{"compound": "Al2Se3", "space_group": "Cc", "measured": "density 3.91 g/cm³ (monoclinic); Al2Se3 (phase not stated): cohesive energy 3.93 eV per atom (heats of formation)", "method": "DFT-r2SCAN", "density [g/cm^3]": 3.83, "formation energy with respect to competing phases [meV atom⁻¹]": -43, "cohesion energy [eV/atom]": 3.96}
{"compound": "L12 NiPd3", "method": "DFT-r2SCAN", "density [g/cm^3]": 11.20, "formation energy with respect to competing phases [meV atom⁻¹]": 51, "cohesion energy [eV/atom]": 4.21, "DOS at EF [per eV per atom]": 1.29}
{"compound": "orthorhombic Ba6CuO24Sn8Sr", "space_group": "Amm2", "method": "DFT-PBEsol", "density [g/cm^3]": 6.88, "formation energy with respect to competing phases [meV atom⁻¹]": 40}
{"compound": "orthorhombic Pd2Ta", "space_group": "Immm", "method": "DFT (LDA)", "density [g/cm^3]": 14.63, "formation energy with respect to competing phases [meV atom⁻¹]": -25, "DOS at EF [per eV per atom]": 0.57}
{"compound": "CaScSiO4(OH)", "space_group": "P212121", "system": "no spin", "method": "DFT-r2SCAN", "density [g/cm^3]": 3.35, "cohesion energy [eV/atom]": 6.07}
{"compound": "monoclinic C2HfN10Sc6", "space_group": "C2/m", "method": "DFT-r2SCAN", "density [g/cm^3]": 4.28, "formation energy with respect to competing phases [meV atom⁻¹]": 69, "cohesion energy [eV/atom]": 6.50}
{"compound": "LuHf2Ta4N8", "space_group": "P2/m", "method": "DFT-PBEsol", "density [g/cm^3]": 13.00, "formation energy with respect to competing phases [meV atom⁻¹]": 80, "DOS at EF [per eV per atom]": 0.13}
{"compound": "hexagonal LiSiZn", "space_group": "P-6m2", "method": "DFT-r2SCAN", "density [g/cm^3]": 3.66, "formation energy with respect to competing phases [meV atom⁻¹]": 20, "cohesion energy [eV/atom]": 2.77, "DOS at EF [per eV per atom]": 0.14}
{"compound": "two-layer pseudowollastonite (calcium metasilicate)", "measured": "density 2.899 g/cm³ (pseudowollastonite, 298 K, X-ray)", "method": "r²SCAN+rVV10", "density [g/cm^3]": 2.96, "formation energy with respect to competing phases [meV atom⁻¹]": 16, "cohesion energy [eV/atom]": 6.40}
{"compound": "monoclinic Al4Ga2O9", "space_group": "C2/m", "method": "DFT-r2SCAN", "density [g/cm^3]": 4.48, "formation energy with respect to competing phases [meV atom⁻¹]": 10, "cohesion energy [eV/atom]": 5.93}
{"compound": "hexagonal HfOs4Y", "space_group": "P63mc", "system": "spin-paired calculation", "method": "DFT-r2SCAN", "density [g/cm^3]": 16.57, "cohesion energy [eV/atom]": 7.51, "DOS at EF [per eV per atom]": 0.851}
{"compound": "trigonal AlCoFe2Ti2", "space_group": "P3m1", "method": "DFT-r2SCAN", "density [g/cm^3]": 6.65, "formation energy with respect to competing phases [meV atom⁻¹]": 16, "cohesion energy [eV/atom]": 4.88}
{"compound": "Na2La7", "space_group": "P-3m1", "method": "r²SCAN+rVV10", "density [g/cm^3]": 4.97, "formation energy with respect to competing phases [meV atom⁻¹]": 15, "cohesion energy [eV/atom]": 3.53, "DOS at EF [per eV per atom]": 0.74}
{"compound": "cubic Ag (silver)", "space_group": "P4132", "measured": "Ag (Fm-3m): cohesive energy 2.95 eV per atom (0 K); Ag (phase not stated): density 10.5 g/cm³ (293 K, cubic)", "method": "r²SCAN+rVV10", "density [g/cm^3]": 10.28, "formation energy with respect to competing phases [meV atom⁻¹]": 59, "cohesion energy [eV/atom]": 3.11, "DOS at EF [per eV per atom]": 0.29}
{"compound": "monoclinic Ag2As3Li7", "space_group": "Cc", "method": "r²SCAN+rVV10", "density [g/cm^3]": 4.55, "formation energy with respect to competing phases [meV atom⁻¹]": 36, "cohesion energy [eV/atom]": 2.84}
{"compound": "AsSe2", "space_group": "C2/m", "method": "r²SCAN+rVV10", "density [g/cm^3]": 4.79, "formation energy with respect to competing phases [meV atom⁻¹]": 67, "cohesion energy [eV/atom]": 2.86}